Simulation summary

a single gas-phase pair of neutral Y and Cd atoms (lowest electronic state found, relative to the separate atoms) was studied in scalar-relativistic MP2 (remark: not checked against measurements; less sure, as one determinant describes the pair poorly), where its interatomic potential energy U(r) at r = 2.4 Å equals 1.412 eV.
a single gas-phase pair of neutral Mg and Nb atoms (lowest electronic state found, relative to the separate atoms) was studied in scalar-relativistic MP2 (remark: not checked against measurements), where its interatomic potential energy U(r) at r = 0.9 Å equals 141.9 eV, its interatomic potential energy U(r) at r = 1 Å equals 97.43 eV, its interatomic potential energy U(r) at r = 1.1 Å equals 66.06 eV, its interatomic potential energy U(r) at r = 1.2 Å equals 44.36 eV, its interatomic potential energy U(r) at r = 1.3 Å equals 29.90 eV and its interatomic potential energy U(r) at r = 1.4 Å equals 20.36 eV.
a single gas-phase pair of neutral Al and Br atoms (lowest electronic state found, relative to the separate atoms) was studied in scalar-relativistic Hartree-Fock (remark: not checked against measurements), where its interatomic potential energy U(r) at r = 0.2 Å equals 8670.0 eV, its interatomic potential energy U(r) at r = 0.25 Å equals 5428.5 eV, its interatomic potential energy U(r) at r = 0.3 Å equals 3541.5 eV, its interatomic potential energy U(r) at r = 0.35 Å equals 2404.3 eV, its interatomic potential energy U(r) at r = 0.4 Å equals 1701.6 eV and its interatomic potential energy U(r) at r = 0.45 Å equals 1250.6 eV.
an isolated pair of neutral Ru and W atoms (lowest electronic state found, relative to the separate atoms) was studied in scalar-relativistic MP2 (remark: not checked against measurements; lacks spin-orbit coupling, which matters here), where its interatomic potential energy U(r) at r = 1.2 Å equals 73.34 eV and its interatomic potential energy U(r) at r = 1.3 Å equals 40.27 eV.